According to r2SCAN+rVV10, CsLaS2 (R-3m) has a distance to the next valence band of 0.00 eV.
At the r2SCAN+rVV10 level, Ca3Br5Cl (Cmmm) shows a distance to the next valence band of 0.12 eV.
According to r2SCAN+rVV10, ZnSr2Br6 (P2_1/c) has a distance to the next valence band of 0.00 eV.
According to DFT (r2SCAN), WLa2N4 (Fddd) has a distance to the next valence band of 0.00 eV.
At the r2SCAN+rVV10 level, TaNa2FrSe4 (I-42m) shows a distance to the next valence band of 0.00 eV.
According to DFT (r2SCAN), YScO4 (Cm) has a distance to the next valence band of 0.03 eV.
According to r2SCAN+rVV10, MoW3Se4S4 (P-6m2) has a distance to the next valence band of 0.07 eV.
At the DFT (r2SCAN) level, SrAg2SiSe2S2 (C2) shows a distance to the next valence band of 1.62 eV.
According to DFT (r2SCAN), ZnTeF6 (R-3) has a distance to the next valence band of 2.13 eV.
At the DFT (r2SCAN) level, lanarkite (Pb2O5S) shows a distance to the next valence band of 0.03 eV.
At the r2SCAN+rVV10 level, KTlGa2I4 (P2/m) shows a distance to the next valence band of 1.00 eV.
According to r2SCAN+rVV10, YNa2CsCl6 (R3) has a distance to the next valence band of 0.00 eV.